DFT results

HSE run on Mo5Si3 [C2/c], Fe substituting for Si (next to 8 Mo and 2 Si), 1 in 12 finished: energy of substitution = 2.72 eV
TM run on triclinic ZnHgTe2 [#1], Al_Zn (site 1 of 3), 1/6 substitution (remark: doubtful: it includes the strain energy of another functional's geometry) finished: energy of substitution = 0.77 eV
GGA-PBEsol run on ZrSiO4 [I41/amd], Mo substituting for Zr, 1 in 6 finished: energy of substitution = 7.46 eV
LDA run on rhombohedral Sc2S3 [#148], Ti_Sc (site 1 of 3), 1/12 substitution finished: energy of substitution = 1.61 eV
LDA run on monoclinic GaY2Te [#15], Si_Ga, 1/10 substitution (remark: doubtful: it includes the strain energy of another functional's geometry) finished: energy of substitution = -0.40 eV
PET-OMat-S (machine-learned potential) run on monoclinic Ba6SSe5 [#12], Cl_Se (site 2 of 3), 1/20 substitution finished: energy of substitution = -0.63 eV
LDA run on monoclinic Zn2SeTe [#8], Bi_Te (site 2 of 3), 1/9 substitution (remark: doubtful: it includes the strain energy of another functional's geometry) finished: energy of substitution = 1.82 eV
r²SCAN run on orthorhombic CuYBaTe3 [#63], Sb_Te (6-fold site), 1/18 substitution (remark: doubtful) finished: energy of substitution = 1.92 eV
GGA-PBEsol run on monoclinic Zn5STe4 [#8], P_Te (site 2 of 2), 1/12 substitution (remark: doubtful) finished: energy of substitution = 0.92 eV
HSE run on tetragonal Ni3Ca2As4 [#99], P_As (5-fold site), 1/16 substitution (remark: doubtful: it includes the strain energy of another functional's geometry) finished: energy of substitution = -0.35 eV
PET-OMat-S (machine-learned potential) run on monoclinic InScN2 [#6], Ga_In (site 1 of 3), 1/6 substitution finished: energy of substitution = -0.36 eV
PET-OMat-S (machine-learned potential) run on cubic Ag3Pt [#221], Al_Ag, 1/24 substitution finished: energy of substitution = -1.61 eV